Simulation summary

rhombohedral Rb3K3SnI8 [R-3m, #166] by r²SCAN+rVV10 -> formation energy -1.46 eV/atom